{"formula": "LiScPd2", "sg": "P4/mmm", "xc": "SCAN", "density of states within about 0.4 eV of the Fermi level [states/eV per atom]": 0.301}
{"formula": "orthorhombic Nb11Cu", "sg": "Immm", "xc": "WC", "density of states within about 0.4 eV of the Fermi level [states/eV per atom]": 1.140}
{"formula": "monoclinic Y2In2Se", "sg": "C2/m", "xc": "r²SCAN+SOC", "density of states within about 0.4 eV of the Fermi level [states/eV per atom]": 0.232}
{"formula": "Hf6AuSn", "sg": "Pm-3", "xc": "DFT-HSE06", "density of states within about 0.4 eV of the Fermi level [states/eV per atom]": 0.577, "highest zone-centre vibration of the computed cell [cm⁻¹]": 225.5}
{"formula": "orthorhombic SrPdAu4", "sg": "Amm2", "xc": "WC", "density of states within about 0.4 eV of the Fermi level [states/eV per atom]": 0.271}
{"formula": "orthorhombic BaTiMnAs2O", "sg": "Pmmm", "xc": "DFT-HSE06", "density of states within about 0.4 eV of the Fermi level [states/eV per atom]": 0.192, "spin polarisation near the Fermi level [%]": 11.28, "largest spin moment on one atom [μB]": 4.065}
{"formula": "orthorhombic Ti6HfNb2In3", "sg": "Cmmm", "case": "-1.2% biaxial strain in the (001) plane", "xc": "DFT (LDA)", "density of states within about 0.4 eV of the Fermi level [states/eV per atom]": 1.196}
{"formula": "tetragonal Mg3CdZr4Zn4", "sg": "I4mm", "xc": "SOGGA11", "density of states within about 0.4 eV of the Fermi level [states/eV per atom]": 0.584, "energy of mixing from MgZrZn and CdZrZn in the P4/nmm structure [meV/atom]": -17.47}
{"formula": "Co4Ni2Al3In3", "sg": "I4/mmm", "xc": "DFT-HSE06", "density of states within about 0.4 eV of the Fermi level [states/eV per atom]": 0.293, "spin polarisation near the Fermi level [%]": -27.56, "largest spin moment on one atom [μB]": 1.570}
{"formula": "tetragonal Hf3Sc3Ru4Ga2", "sg": "I4/mmm", "xc": "OFR2", "density of states within about 0.4 eV of the Fermi level [states/eV per atom]": 0.306, "energy of mixing from Sc3Ru2Ga and Hf3Ru2Ga in the P4/mmm structure [meV/atom]": -57.87}
{"formula": "tetragonal Ta2Pd3RhAl2", "sg": "I4mm", "xc": "DFT-PBEsol", "density of states within about 0.4 eV of the Fermi level [states/eV per atom]": 0.527, "shear modulus (Hill average) [GPa]": 87.57, "Young's modulus (Hill average) [GPa]": 230.8, "highest zone-centre vibration of the computed cell [cm⁻¹]": 346.2, "energy of mixing from TaRh2Al and TaPd2Al in the P4/mmm structure [meV/atom]": -5.367, "Poisson's ratio (Hill average)": 0.318}
{"formula": "Ti3GaN2", "sg": "P63/mmc", "xc": "DFT-HSE06", "density of states within about 0.4 eV of the Fermi level [states/eV per atom]": 0.383}
{"formula": "monoclinic Ir2Rh2Cu", "sg": "Cm", "xc": "DFT-HSE06", "density of states within about 0.4 eV of the Fermi level [states/eV per atom]": 0.722, "shear modulus (Hill average) [GPa]": 156.1, "Young's modulus (Hill average) [GPa]": 398.4, "highest zone-centre vibration of the computed cell [cm⁻¹]": 230.9, "Poisson's ratio (Hill average)": 0.276, "longitudinal speed of sound in a polycrystal [km/s]": 5.577}
{"formula": "orthorhombic LaNi4Ge", "sg": "Cmmm", "xc": "BEEF-vdW", "density of states within about 0.4 eV of the Fermi level [states/eV per atom]": 0.691}
{"formula": "orthorhombic Sr2ZnNi3Si4N2", "sg": "C222", "xc": "rVV10", "density of states within about 0.4 eV of the Fermi level [states/eV per atom]": 0.352}
{"formula": "monoclinic Y4In3GaSe2", "sg": "Pm", "xc": "DFT (LDA)", "density of states within about 0.4 eV of the Fermi level [states/eV per atom]": 0.264}